First-principles data

MnPdGe(10-10) (P-62m), film thickness 4.1 Å
functional: DFT-PBEsol
avg. NN distance rNN: 2.547 angstrom
extent of the slab's atomic coordinates along the surface normal: 2.352 angstrom
minimum atomic pair distance r_min: 2.479 angstrom

B27-TiB(001), film thickness 9.1 Å
functional: DFT-PBEsol
avg. NN distance rNN: 2.014 angstrom
extent of the slab's atomic coordinates along the surface normal: 7.963 angstrom
minimum atomic pair distance r_min: 1.741 angstrom

Ge2RhVTe6 (R3), two-dimensional crystal, number of layers: 1
functional: PBE+D3(BJ)
avg. NN distance rNN: 2.597 angstrom
thickness excluding van der Waals radii: 3.453 angstrom
cell length a: 6.765 angstrom

Mg2Hg2ZnTe5 (Cm), (010) surface, 4.5 Å film
functional: DFT-PBEsol
avg. NN distance rNN: 2.670 angstrom
extent of the slab's atomic coordinates along the surface normal: 3.164 angstrom
minimum atomic pair distance r_min: 2.553 angstrom

Pb2SSe(110) (P4mm), film thickness 18.4 Å
functional: DFT-PBE
avg. NN distance rNN: 2.837 angstrom
extent of the slab's atomic coordinates along the surface normal: 15.36 angstrom
minimum atomic pair distance r_min: 2.742 angstrom

TiTaCN (R3m), (11-20) surface, 6.1 Å film
functional: DFT-PBEsol
avg. NN distance rNN: 2.047 angstrom
extent of the slab's atomic coordinates along the surface normal: 4.665 angstrom
minimum atomic pair distance r_min: 1.984 angstrom

InGaN2 (R-3m), (10-10) surface, 3.7 Å film
functional: DFT-PBE
avg. NN distance rNN: 2.043 angstrom
extent of the slab's atomic coordinates along the surface normal: 3.755 angstrom
minimum atomic pair distance r_min: 1.936 angstrom

TiTaC(11-20) (P3m1), film thickness 10.7 Å
functional: DFT-PBEsol
avg. NN distance rNN: 2.086 angstrom
extent of the slab's atomic coordinates along the surface normal: 9.057 angstrom
minimum atomic pair distance r_min: 2.018 angstrom

VSi(010) (Amm2), film thickness 9.0 Å
functional: DFT-PBE
avg. NN distance rNN: 2.476 angstrom
extent of the slab's atomic coordinates along the surface normal: 7.395 angstrom
minimum atomic pair distance r_min: 2.445 angstrom

CoCu(11-20) (P-6m2), film thickness 8.7 Å
functional: DFT-PBE
avg. NN distance rNN: 2.405 angstrom
extent of the slab's atomic coordinates along the surface normal: 7.486 angstrom
minimum atomic pair distance r_min: 2.310 angstrom

L12 TiPd3 (Pm-3m), (111) surface, 4.5 Å film
functional: DFT-PBEsol
avg. NN distance rNN: 2.519 angstrom
extent of the slab's atomic coordinates along the surface normal: 2.281 angstrom
minimum atomic pair distance r_min: 2.519 angstrom

Al3P2As (Imm2), (010) surface, 5.9 Å film
functional: DFT-PBE
avg. NN distance rNN: 2.377 angstrom
extent of the slab's atomic coordinates along the surface normal: 4.314 angstrom
minimum atomic pair distance r_min: 2.346 angstrom